| Compound | System | Method | Remark | Result |
|---|---|---|---|---|
| MoOCl<sub>4</sub>(ads) → MoOCl<sub>3</sub>(ads) + Cl(ads) on Mo(110) at an Al precoverage of 14.3 nm⁻² | slab area 1.12 × 10⁻¹⁴ cm² per cell | harmonic transition-state theory on r²SCAN+rVV10//rev-vdW-DF2 | the same calculation in rev-vdW-DF2 missed its lab check on clean surfaces' barriers; may be too fast, as any rise to the separated fragments isn't counted | log10 of the probability of reaction per surface impingement from the gas at 300 °C 0.0 |
| reaction Rh(acac)(cod)* → Rh(cod)* + acac* on Rh(111) precovered with 2.5 CH3 per nm² | 1.57 nm² cell, acac: acetylacetonate, cod: 1,5-cyclooctadiene | harmonic transition-state theory on rev-vdW-DF2 | this method missed its lab check on clean surfaces' barriers; the layer rearranges into a higher form than its reference, and a lower one may exist; the search may have missed a lower arrangement of the layer; any barrier to entering the layer is left out; DFT didn't follow the whole path; may be too fast, as any rise to the separated fragments isn't counted | log10 of the unblocked reaction probability per gas-surface encounter at 300 °C (no blocking by the layer) 0.0 |
| reaction Ru(MeCp)2* → Ru(cyclo[C(CH2)CHCHCHCH])(MeCp)* + H* on Ru(0001) precovered with 10.1 H per nm² | slab area 1.59 × 10⁻¹⁴ cm² per cell | harmonic transition-state theory on optB88-vdW//rev-vdW-DF2 | the same calculation in rev-vdW-DF2 missed its lab check on clean surfaces' barriers; the search may have missed a lower arrangement of the layer; any barrier to entering the layer is left out; may be too fast, as any rise to the separated fragments isn't counted | log10 of the unblocked reaction probability per gas-surface encounter at 300 °C (no blocking by the layer) -0.2 |
| H abstraction from SiH<sub>4</sub>* forming SiH<sub>3</sub>* and H* on Ir(211) functionalized with 1.6 acac per nm² | 1.82 nm² cell, acac: acetylacetonate | harmonic transition-state theory on RPBE//rev-vdW-DF2 | the layer has a lower arrangement that the search missed; counts from the reactant's rearranged layer; the search may have missed a lower arrangement of the layer; the saddle is mainly another motion than the bond's breaking; further bonds break past the saddle | log10 of the unblocked reaction probability per gas-surface encounter at 300 °C (no blocking by the layer) -14.0 |